formula  symmetry  functional  result
rubidium yttrium neptunium sulfide (Rb4YNp3S8)  R-3m  r²SCAN+rVV10  conduction-band density-of-states effective mass 0.66 mₑ; 300 K effective density of conduction-band states NC 1.4e+19 cm^-3; separation between the lowest conduction band and the next one of the same spin 0.00 eV; energy of the opposite-spin conduction band minimum above the CBM 0.36 eV; effective mass of a hole (m*h) 1.5 mₑ; hole density-of-states effective mass 2.0 mₑ
barium strontium tin oxide (Ba3SrSn4O12)  Pmmm  r2SCAN  bulk/shear modulus ratio 1.61; longitudinal wave speed cL 6.49 km s⁻¹; transverse speed of sound 3.78 km s⁻¹; average speed of sound 4.19 km s⁻¹; Debye characteristic temperature 519 K; theoretical minimum κL 1.4 W/m·K